Computed values

[r²SCAN+rVV10] hydroxylated monoclinic ZrO2(001) surface bearing 7.5 bridging OH/nm², after 0.9 OH/nm² were substituted by Br, in-plane supercell area: 1.07 nm2: surface-modification-induced change in vacuum level relative to the electrostatic potential at the slab center = 0.40 eV
[HSE06//r²SCAN+rVV10] Si(111) bearing one F per top Si atom, following adsorption of 10.4 F per nm², in-plane supercell area: 1.15 nm2 (remark: a rebuilt layer, which a real surface needn't reach; r2SCAN+rVV10 missed its lab check on level shifts): surface-modification-induced change in vacuum level relative to the electrostatic potential at the slab center = -0.32 eV